First-principles data

DFT-PBE run on tetragonal AgGaS2 (110) surface, 4.1 Å slab finished: ionization energy = 6.33 eV
DFT-PBEsol run on ordered Ge0.5Si0.5O2 (010) surface [No. 65], 12.3 Å slab finished: ionization energy = 7.82 eV
r²SCAN+rVV10 run on GeBi2Se2Te2 [No. 160], two-dimensional (2D) nanosheet, 2 monolayers (remark: doubtful) finished: ionization energy = 5.29 eV
HSE06@PBE run on Si2N2O (110) surface [No. 36], 18.8 Å slab finished: ionization energy = 7.71 eV